PET-OMat-S (machine-learned potential) predicts that orthorhombic Y₄Sb₃Bi in No. 65 has a compression modulus of 56 GPa. DFT (PBEsol) gives rhombohedral ULiO₃ in No. 167 a compression modulus of 126 GPa. MACE-MPA-0 (machine-learned potential) gives tetragonal OsRbCsO₄ in No. 82 a compression modulus of 18 GPa. MACE-MPA-0 (machine-learned potential) gives orthorhombic Al₄Cu₃Co in No. 65 a compression modulus of 137 GPa. DFT (PBEsol) gives Cd8SeTe7 in Pmm2 (on the lattice of Hg8SeTe7) a compression modulus of 40 GPa. DFT (r2SCAN) predicts that tetragonal CoLaSiP in No. 129 (on the lattice of LaIrSiP) has a compression modulus of 64 GPa. WC gives hexagonal AlTaHf in No. 194 a compression modulus of 154 GPa. DFT (r2SCAN) predicts that hexagonal NiRuCo₄ in No. 187 has a compression modulus of 231 GPa.